DFT results

LiAg3Cl4 in P-43m by PBEsol+U (remark: doubtful) -> hole mass (harmonic mean over directions) 1.274 m_e
BaSrZr2O6 in P4/mmm, -1.5% biaxial strain in the (001) plane by DFT-LDA (remark: doubtful) -> hole mass (harmonic mean over directions) 1.176 m_e